Calculated properties

Calculations on InGa2N3 [P3m1] with GGA-PBE yield an atomic volume of 13 Å^3/atom.
Calculations on InAlAs2 [R3m, no. 160] (pressurized to 8 GPa) with HSE06@PBE yield a calculated smallest direct gap of 1.919 eV.
With GGA-PBEsol, we obtain for FePdNi [Imm2] (-2% uniaxial strain along [010]) a magnetization M of 1.2 Bohr magnetons per atom.
Calculations on HfSnSi2O8 [Pm, no. 6] ((001) biaxial strain, ε = +3%) with GGA-PBEsol (remark: doubtful) yield a strain energy per atom of 17.80 meV atom⁻¹.